According to PBEsol, InSiTi2 in #123 (using the Ti2InGa cell parameters) has an electronic density of states near the Fermi level (within about 0.2 eV) of 0.611 states/eV per atom, a Fermi velocity averaged over the Fermi surface of 3.244 10⁵ m/s, a Hill-averaged shear modulus GH of 39.30 GPa, an aggregate Young's modulus Y (VRH) of 104.9 GPa, a second-order elastic constant C11 of 200.6 GPa and a second-order elastic constant C12 of 55.82 GPa.